Simulation summary

[LAK on r2SCAN geometries] melt-quenched amorphous InGaZnO4 (quench rate 270 K/ps), O atom (bonded to 3 In and 1 Ga at 1.98 to 2.25 Å), pristine, quenched model 5 (remark: such values missed their lab check; a learned potential made the glass; the sign means little, as η is near 1): quadrupole coupling C_Q of ¹⁷O = -1.09 MHz
[r2SCAN+rVV10] amorphous SiO2 with 4.1 OH per nm², inhibitor layer of CF3COOH (bound by CF3COOH + OH* → C2O2F3* + H2O), 1.45 nm² cell (remark: this method missed its lab check on layers' densities and losses; one patch of a glass that a learned potential made; the slab has a lower form): saturation coverage (until sites run out or further molecules gain over 0.5 eV less than the first) = 3.4 molecules per nm²
[DFT (r2SCAN)] Ru (P63/mmc, hexagonal), magnesium on the ruthenium sublattice at the γ_us configuration for (0001) slip by 1/3[1-100] (remark: not checked against measurements; the reference site may not be converged): segregation energy (on the site nearest the fault plane, negative if bound) = -0.698 eV, change in the fault energy per 1% of sites (estimated for a dilute random solution) = -26.9 mJ/m²